Computed values

gas-phase ion-pair process e⁻ + WF4(OH) → WF4⁺ + OH⁻ + e⁻ / ωB97M-V//ωB97X-D3(BJ) (remark: not checked against measurements) / thermodynamic threshold energy at 0 K: 11.26 eV
gas-phase dissociative ionization e⁻ + BH2(OMe) → BH2 + OCH3⁺ (rearranged) + 2 e⁻ / B2GP-PLYP-D3(BJ)//ωB97X-D3(BJ) (remark: not checked against measurements) / thermodynamic threshold energy at 0 K: 13.13 eV
the gas-phase dissociative electron attachment e⁻ + SiF(NMe2) → Si(NMe2) + F⁻ / r2SCAN-D4//ωB97X-D3(BJ) (remark: not checked against measurements) / thermodynamic threshold energy at 0 K: 2.93 eV
the gas-phase dissociative ionization e⁻ + AlMe2(NiPr2) → AlMe2 + NiPr2⁺ (rearranged) + 2 e⁻ / PBE0-D3(BJ)//ωB97X-D3(BJ) (remark: not checked against measurements) / thermodynamic threshold energy at 0 K: 8.92 eV
the gas-phase dissociative ionization e⁻ + ZnH(OEt) → ZnH + OEt⁺ (rearranged) + 2 e⁻ / PBE0-D3(BJ)//ωB97X-D3(BJ) (remark: not checked against measurements) / thermodynamic threshold energy at 0 K: 9.88 eV
gas-phase dissociative ionization e⁻ + W(SiMe3)F5 → W(SiMe3)F4 + F⁺ + 2 e⁻ / B2GP-PLYP-D3(BJ)//ωB97X-D3(BJ) (remark: not checked against measurements) / thermodynamic threshold energy at 0 K: 21.65 eV
the gas-phase dissociative electron attachment e⁻ + Et2S → CH3CH2SCH2CH2⁻ (as loosely held pieces) + H, parent molecule: diethyl sulfide / CCSD(T)//ωB97X-D3(BJ) (remark: not checked against measurements) / thermodynamic threshold energy at 0 K: 2.43 eV
formation of the GeFCl⁺/F⁻ ion pair in electron collisions with free GeF2Cl molecules / CCSD(T)//ωB97X-D3(BJ) (remark: not checked against measurements) / thermodynamic threshold energy at 0 K: 10.47 eV